Calculated properties

crystal & symmetry & system & functional & result \\
\hline
A15 Nb$_{3}$Ga(110) & Pm$\bar{3}$n & half a layer of Ga termination above Nb & r²SCAN & displacement of surface gallium atoms away from the middle of the slab -0.22 Å \\
CoNi3 & R-3m & (10-14) surface, ending in CoNi3 over CoNi3 & r²SCAN & displacement of surface nickel atoms away from the middle of the slab -0.02 Å; displacement of surface cobalt atoms away from the middle of the slab -0.06 Å \\
beta-potassium chromate(VI) & - & (100) slab, KO termination above K & r²SCAN & displacement of surface oxygen atoms away from the middle of the slab -0.22 Å; displacement of surface potassium atoms away from the middle of the slab -0.31 Å \\
Mg$_{4}$Te$_{3}$S(110) & Pmn2$_{1}$ & MgS termination above MgTe & r2SCAN+rVV10 & displacement of surface sulfur atoms away from the middle of the slab -0.09 Å; displacement of surface magnesium atoms away from the middle of the slab -0.52 Å \\
Ba$_{2}$SnTe$_{2}$Se$_{2}$(010) & P2$_{1}$/m & Se termination above Ba$_{2}$SnTe$_{2}$ & r2SCAN+rVV10 & displacement of surface selenium atoms away from the middle of the slab -0.09 Å \\
Y3HfRh4 & P4/mmm & (001) surface, ending in half a plane of Y over Rh & r²SCAN & displacement of surface yttrium atoms away from the middle of the slab -0.30 Å \\
CuAlCOCl$_{4}$(010) & P$\bar{1}$ & half a layer of Cl termination above O & r2SCAN+rVV10 & displacement of surface chlorine atoms away from the middle of the slab -0.08 Å \\
Sc$_{5}$AsTe$_{5}$(010) & C2/m & Sc$_{5}$AsTe$_{5}$ termination above Sc$_{5}$AsTe$_{5}$ & r2SCAN+rVV10 & displacement of surface scandium atoms away from the middle of the slab -0.24 Å; displacement of surface arsenic atoms away from the middle of the slab -0.12 Å \\
L12 lanthanum tristannide(111) & Pm$\bar{3}$m & LaSn$_{3}$ termination above LaSn$_{3}$ & r²SCAN & displacement of surface lanthanum atoms away from the middle of the slab -0.15 Å; displacement of surface tin atoms away from the middle of the slab 0.02 Å \\
KNbS2 & P63/mmc & (10-10) surface, ending in half a plane of KNb over S & r²SCAN & displacement of surface potassium atoms away from the middle of the slab 0.26 Å; displacement of surface niobium atoms away from the middle of the slab -0.34 Å \\
ZnSnBi$_{2}$(101) & I$\bar{4}$2d & half a layer of Bi termination above Zn & r2SCAN+rVV10 & displacement of surface bismuth atoms away from the middle of the slab -0.20 Å \\
Nb$_{7}$S$_{12}$(001) & C2/m & 3 S termination above 3 Nb & r2SCAN+rVV10 & displacement of surface sulfur atoms away from the middle of the slab 0.00 Å \\
Cs$_{2}$KRh(CN)$_{6}$(010) & P2$_{1}$/c & N termination above CN and C & r²SCAN & displacement of surface nitrogen atoms away from the middle of the slab -0.16 Å \\
ScNiSi(001) & Pnma & Sc termination above Si & r²SCAN & displacement of surface scandium atoms away from the middle of the slab -0.20 Å \\
Sc5Sb4Te & Immm & (011) surface, ending in half a plane of Te over Sc & r2SCAN+rVV10 & displacement of surface tellurium atoms away from the middle of the slab 0.18 Å \\
Ca$_{5}$P$_{3}$F(0001) & P6$_{3}$/mcm & half a layer of Ca$_{2}$F termination above Ca$_{3}$P$_{3}$ & r²SCAN & displacement of surface calcium atoms away from the middle of the slab 0.01 Å; displacement of surface fluorine atoms away from the middle of the slab -0.75 Å \\